hydroxylated monoclinic HfO2(-111) with terminal and bridging OH densities of 2.3 and 2.3 nm⁻² respectively, band of the skeletal bend at CH bonded to two C (mixed with the C-C stretch of CH bonded to two C; C-N stretch of NH bonded to C and Hf; the highest in wavenumber of 3 such; one mode per cell) at the reacting site after the step OH* + aniline → NHPh* + H2O, 1.3 nm² per periodic cell | r²SCAN+rVV10 (remark: the product may have lower forms) | band composition (share of the assigned motion) 27 %
KTO (KTaO3) [Pm-3m], cubic perovskite, uniaxial tensile stress along [100], all other stress components zero | r²SCAN (remark: past the first instability in r2SCAN) | volumetric strain at a tensile strain of 1% 0.7 % | volumetric strain at a tensile strain of 2.5% 1.7 % | volumetric strain at a tensile strain of 5% 3.5 % | volumetric strain at a tensile strain of 7.5% 5.4 % | volumetric strain at a tensile strain of 10% 7.3 % | volumetric strain at a tensile strain of 12.5% 9.2 %
the gas-phase dissociative ionization e⁻ + Te(NH2)(OtBu) → Te(OtBu)⁺ + NH2 + 2 e⁻ | CCSD(T)//ωB97X-D3(BJ) (remark: not checked against measurements) | thermochemical onset at 0 K 10.35 eV
bare monoclinic ZrO2(-111), recoil ejection of O from the surface, kick 25° from the outward normal at a random open azimuth to the O atom, which has 2 O-Zr bonds to the surface and is outermost, 1.33 nm² cell at 0 K | PBEsol on r²SCAN geometries (remark: not checked against measurements) | unrelaxed removal energy of neutral O (all atoms fixed) 9.85 eV
Al7GaN8 [Cm], Pd incorporated on the Al sublattice, ordered alloy, Wyckoff position 2a, coordinated by 4 N at an average distance of 1.90 Å | DD-RSH-CAM (remark: less sure for a partly filled d or f shell) | ε(2+/+) − E_v 0.45 eV | E_c − ε(2+/+) 5.54 eV | ε(+/0) − E_v 1.30 eV | E_c − ε(+/0) 4.68 eV | ε(0/-) − E_v 2.86 eV | E_c − ε(0/-) 3.13 eV
CdMg3Te4 [P-43m], H incorporated on the Te sublattice, ordered alloy | r²SCAN+rVV10 | minimum H–Mg interatomic distance in charge state -1 1.81 Å | off-centre displacement of the H atom at charge -1 1.58 Å
As-doped ZnTe (F-43m, 2.8×10²⁰ cm⁻³, 1.56% of Te sites substituted), periodically repeated neutral impurity, at the pure host's r2SCAN+rVV10 lattice constants, SOC not included | LAK on r²SCAN geometries (remark: the same calculation in HSE06 missed its lab check) | optical band gap widening 0.146 eV | optical effective mass of the valence-band holes 0.538 m_e | ħω_p 0.844 eV
indium zinc oxide (amorphous, 1 In per 2 Zn), Zn atom (with a share of the trapped electrons; neighbours O at 2.03, 2.09 and 2.11 Å; nearest metal Zn at 2.42 Å; 4.84 Å from the defect) at an O vacancy holding one H (charge -1; as H on metal; the missing O was bonded to 3 In and 2 Zn; nearest metals In at 1.8 Å, Zn at 2.1 Å, In at 2.3 Å, In at 2.8 Å and Zn at 2.9 Å) | HSE06 ΔSCF on r²SCAN geometries (remark: not checked against measurements; a learned potential made the glass; it may ionize in a larger cell; metals trap two of the electrons, and in HSE06 such forms are almost never as stable as charge +1; without the cell's charged background, about 0.2 eV higher per unit of positive charge) | Zn 2p core-level shift (CLS) from the mean Zn binding energy in the pristine film -0.02 eV
SiH3(NMe2) adsorbed on β-Si3N4(0001) with 6.0 Cl and 6.0 NH per nm², 0.67 intact molecules per nm² | r²SCAN+rVV10 (remark: not checked against measurements) | adsorption energy, defined as E(adsorbate/surface) − E(surface) − E(free adsorbate) -0.32 eV
cubic indium(III) oxide, N interstitial, spin-polarized, total moment 2 μB at charge state +1 and 1 μB at charge state 0 | DD-r²SCAN + one-dimensional multiphonon theory with HSE06 coupling (remark: the host also self-traps holes; such values missed their lab check badly, and real capture can be far faster) | direct non-radiative multiphonon capture cross-section for holes at 300 K, defect initially in charge state 0 3.8e-22 cm²
reaction Ir(EtCp)(cod)* → Ir(EtCp)* + cod* on Ir(211) precovered with 7.7 NH per nm², 1.82 nm² cell, cod: 1,5-cyclooctadiene | RPBE//rev-vdW-DF2 (remark: an adsorbed state may be short-lived; the path may rise further; only an estimate, as no saddle converged; the reactant is unbound in this method, so this means little) | forward barrier E_a,fwd, referenced to the adsorbed reactant 2.08 eV
bare Mo(110), band of the symmetric Mo-C stretch of C bonded to three Mo, O and Ru (mixed with the antisymmetric Ru-C stretch of C bonded to three Mo, O and Ru; the lower in wavenumber of 2 such; one mode per cell) at the reacting site after the step Ru(dmbd)(CO)3 → Ru(dmbd)(CO)2* + CO* (dmbd = 2,3-dimethylbutadiene), 1.1 nm² cell | PBEsol (remark: the product may have lower forms) | bond length averaged over the stretching bonds 2.199 Å
Hf0.5Zr0.5O2 (Pca2₁) doped with Ti at 12.5% of the cation sublattice, (111) film, -2% biaxial strain, one Hf14Zr14Ti4O64 SQS, lowest-barrier unconstrained switching path found, 32 f.u. | HSE06 on r²SCAN+rVV10 geometries | computed E_g (at the transition state) 4.7 eV
Si(OH)F-Si bond along an edge of a ten-atom silicon cage with H caps, as on Si(100), under aqueous H2O2/NH3 oxidation, microsolvated by 3 additional waters, 1 M etchant with its components preassociated, oxidation via a stepwise route | ωB97M-V/C-PCM//B3LYP-D4 (remark: this method missed its lab check) | ΔG_RC relative to isolated reactants (T = 25 °C) 14.0 kJ mol⁻¹ | Gibbs free energy of the first transition state (Si-O bond formation and H transfer) relative to the separated reactants at 25 °C 41.4 kJ mol⁻¹ | ΔG(INT) vs. separated reactants (adduct, 25 °C) 5.9 kJ mol⁻¹ | Gibbs free energy of TS2 (Si–O formation, Si–Si and O–O cleavage, H transfer) relative to the separated reactants at 25 °C 20.3 kJ mol⁻¹ | ΔG of the product complex vs. separated reactants (25 °C) -511.9 kJ mol⁻¹
sinoite (disilicon dinitride oxide), Al interstitial | G₀W₀@r²SCAN + r²SCAN relaxation energies (remark: a lower state may be missing; the guest may have taken a host atom's site; the host's gap may be too narrow; not converged with the cell's size; not checked against measurements) | ε(+/0) − E_v 4.42 eV
gallium nitride (GaN), Li incorporated on the Ga sublattice paired with Sn incorporated on the Ga sublattice, charge -1, atom: N with 2 Ga at 1.90 Å, 1 Sn at 1.99 Å and 1 Li at 2.05 Å, 2.0 Å from the defect | r²SCAN ΔSCF (remark: such values missed their lab check) | N 1s core-level binding energy shift from the defect-free crystal -0.89 eV | initial-state contribution to the N 1s core-level shift relative to the perfect crystal -0.89 eV | core-hole screening component of the nitrogen 1s XPS chemical shift vs. the defect-free crystal 0.00 eV
amorphous-phase Ga2O3, O atom (bonded to 3 Ga; 2.86 Å from the defect) at an O vacancy (charge +2; the missing O was bonded to 3 Ga; nearest metals Ga at 2.4 Å, Ga at 2.5 Å, Ga at 2.7 Å, Ga at 3.1 Å and Ga at 3.7 Å) | LAK on r²SCAN geometries (remark: such values missed their lab check; a learned potential made the glass; includes a lasting rearrangement of the glass) | ¹⁷O NMR quadrupolar coupling parameter C_Q 5.94 MHz
germanium dangling bond with two Si back-bonds and one Ge back-bond near the SiO2/Si0.5Ge0.5(001) interface, Si0.5Ge0.5 relaxed, 1.4 Å into the Si0.5Ge0.5 from interface 1, total charge +1, reaction: Ge-H + H in a bond of the channel → bare Ge + H2 | r²SCAN + harmonic transition-state theory (remark: one path at one site in one model; only H's modes are counted; no tunnelling; the same calculation in HSE06 missed its lab check) | H/D KIE for the forward step at 125 °C 2.5 | H/D KIE for the forward step at 400 °C 1.8 | KIE (k_H/k_D) of the reverse reaction at 125 °C 3.0 | KIE (k_H/k_D) of the reverse reaction at 400 °C 2.4
layered hexagonal (held flat) AlN with Zn on 16.7% of the cation sites and Ti on 16.7% of the cation sites, clamped to the wurtzite phase's (0001) plane at 0% biaxial strain, one quasi-random Al32Zn8Ti8N48 cell | PBEsol (remark: not checked against measurements) | relative energy with respect to the wurtzite film 293.3 meV per formula unit
a parallel bilayer of MgCl2 on GaS in AbbA BcA stacking, sites lettered from the bottom, anions in capitals, strained to a common lattice | HSE06-D3(BJ) on r²SCAN+rVV10 geometries (remark: not checked against measurements) | electrostatic potential of the top vacuum region relative to the bottom one 88.2 mV
4H-silicon carbide [P63mc], Si on the C site paired with an O interstitial, at the h site of C, total magnetic moment 0 μ_B for q = +2 and 1 μ_B for q = +1, metastable configuration for q = +1 | DD-r²SCAN (remark: one charge is never the lowest (negative U); such values missed their lab check) | lattice relaxation energy in charge state +2, starting from the relaxed structure of charge state +1 1.30 eV | Huang–Rhys factor in charge state +2, starting from the geometry of charge state +1 31 | ħω_eff, charge state q = +2, along the +2/+1 configuration coordinate 41 meV | lattice relaxation energy in charge state +1, starting from the relaxed structure of charge state +2 0.93 eV | Huang–Rhys factor in charge state +1, starting from the geometry of charge state +2 26 | ħω_eff, charge state q = +1, along the +2/+1 configuration coordinate 33 meV
zinc-blende ZnS [F-43m], Au on Zn's site, net spin 2 μB at charge +1 and 1 μB at charge 0 | DD-r²SCAN (remark: such values missed their lab check) | lattice relaxation energy in charge state +1, starting from the relaxed structure of charge state 0 0.26 eV | Huang–Rhys factor in charge state +1, starting from the geometry of charge state 0 13 | ħω_eff, charge state q = +1, along the +1/0 configuration coordinate 15 meV | lattice relaxation energy in charge state 0, starting from the relaxed structure of charge state +1 0.27 eV | Huang–Rhys factor in charge state 0, starting from the geometry of charge state +1 14 | ħω_eff, charge state q = 0, along the +1/0 configuration coordinate 15 meV
a-InGaZnO4 at a low density of 5.53 g/cm³, Ga atom (bonded to 5 O; to 6 O without the defect; 3.87 Å from the defect) at an O vacancy with one H 2.7 Å away (charge -1; as H on metal; the missing O was bonded to 1 Ga and 2 Zn; the metals nearest to the vacant site are Ga at 1.4 Å, Zn at 1.8 Å, Ga at 2.9 Å, Zn at 3.4 Å and Ga at 3.7 Å) | HSE06 on r²SCAN geometries (remark: such values missed their lab check; a learned potential made the glass; metals trap two of the electrons, and in HSE06 such forms are almost never as stable as charge +1) | ⁷¹Ga quadrupole coupling constant (C_Q) -28.8 MHz
gaseous MoCl5(OH), name: pentachloro(hydroxo)molybdenum | G0W0@ωB97X-D3(BJ)//ωB97X-D3(BJ) (remark: not checked against measurements) | negative of the energy of occupied level 1 relative to vacuum, counted from the highest, degenerate levels grouped 11.0 eV | negative of the energy of occupied level 2 relative to vacuum, counted from the highest, degenerate levels grouped 11.5 eV | negative of the energy of occupied level 3 relative to vacuum, counted from the highest, degenerate levels grouped 11.7 eV | negative of the energy of occupied level 4 relative to vacuum, counted from the highest, degenerate levels grouped 12.0 eV | negative of the energy of occupied level 5 relative to vacuum, counted from the highest, degenerate levels grouped 12.1 eV | negative of the energy of occupied level 6 relative to vacuum, counted from the highest, degenerate levels grouped 12.5 eV
cleavage of the Ge–Si bond by aqueous HF2⁻ in the Ge(OH)F2-SiH3 cluster model of SiGe, microsolvated by 3 extra waters, 1 mol/L etchant, associative route | LC-ωPBE-D3(BJ)/SMD//B3LYP-D4 (remark: this method missed its lab check; in ωB97M-V/SMD it lies below a neighboring minimum, so is no barrier from that side) | relative Gibbs energy of TS2 (Ge-F formation and H transfer, 25 °C, separated reactants = 0) 46.5 kJ mol⁻¹
indium zinc oxide (amorphous, 1 In per 3 Zn), Zn atom (bonded to 4 O; 2.73 Å from the defect) at an O vacancy holding two H (charge 0; as two H on metals; the missing O was bonded to 4 Zn; nearest metals Zn at 1.7 Å, Zn at 2.0 Å, Zn at 2.5 Å, Zn at 3.1 Å and Zn at 3.4 Å) | r²SCAN (remark: such values missed their lab check; a learned potential made the glass; includes a lasting rearrangement of the glass) | ⁶⁷Zn NQCC (C_Q) -18.9 MHz | EFG asymmetry parameter η 0.72
hydroxylated bixbyite Y2O3(111), with 3.1 bridging OH per nm², reaction O-H* + O-Y(MeCp)2* → (O)2Y(MeCp)* + MeCpH (later ligand exchange; following O-H* + Y(MeCp)3 → O-Y(MeCp)2* + MeCpH; the grafted Y is bonded to one O and one OH of the surface), 1.94 nm² cell | RPBE//r²SCAN+rVV10 (remark: not checked against measurements) | gaseous product desorption energy -0.98 eV
fluorine-terminated m-HfO2(-111) with a F surface density of 18.3 nm⁻², reaction Hf(C2H5)2* + 2 F* → Hf vacancy + HfF2(C2H5)2(g) at a top Hf atom (originally bonded to 6 F; already out on the surface, 6.3 Å from its lattice site), after surface restructuring, in a cell of 1.31 nm² | HSE06-D3(BJ)//r²SCAN+rVV10 (remark: not checked against measurements; the surface has many rebuilt forms, and lower ones may exist; the surface is metastable, as it has a lower form) | energy cost of releasing the etch product from the surface into the gas phase 2.49 eV
indium gallium oxide (amorphous, 2 In per 1 Ga), O atom (bonded to 2 In and 1 Ga; 3.80 Å from the defect) at an O vacancy holding one H (charge +1; as H on metal; the missing O was bonded to 2 In and 1 Ga; nearest metals Ga at 1.9 Å, In at 2.1 Å, In at 2.2 Å, In at 3.4 Å and In at 3.6 Å) | r²SCAN (remark: not checked against measurements; a learned potential made the glass; without the cell's charged background, about 0.2 eV higher per unit of positive charge; with the core hole its sign may differ) | initial-state ΔBE(O 1s) vs. the O mean in the defect-free film -0.43 eV | O 1s binding energy shift in the initial-state approximation, relative to the same atom without the defect 0.02 eV
aqueous conversion of [Mn(NH3)5(H2O)]³⁺ (octahedral, quintet) to [Mn(NH3)5(H2O)]³⁺ (octahedral, triplet) | LC-ωPBE-D3(BJ)/SMD//B3LYP-D4 with no outer waters (remark: not checked against measurements) | Gibbs energy change under standard-state conditions at 25 °C 39.4 kJ mol⁻¹
rhodium aluminide (RhAl) [Pm-3m], Sb incorporated on the Rh sublattice, chemical-potential range limited by precipitation of the pure elements or by vacancies forming spontaneously, without other compounds as competing phases | PBEsol on r²SCAN geometries (remark: not checked against measurements; may not be converged with the cell's size) | solution energy of Sb under Rh-rich conditions, relative to bulk Sb 5.19 eV | solution energy of Sb under Al-rich conditions, relative to bulk Sb 3.25 eV
aluminum nitride (AlN), C incorporated on the N sublattice paired with Li incorporated on the Al sublattice, charge -2, spin 1/2, about C3v symmetry, nucleus: Li with 3 N at 1.99 to 2.00 Å and 1 C at 2.21 Å, part of the defect, 2.21 Å from the atom with the most spin | r²SCAN on HSE06 geometries | isotropic hyperfine constant a(⁷Li) 5.61 MHz | lithium-7 axial hyperfine parameter (A∥ − a_iso)/2 4.41 MHz | ⁷Li quadrupolar coupling constant C_Q -0.26 MHz | integrated spin magnetization in the atom's Voronoi volume 0.074 electrons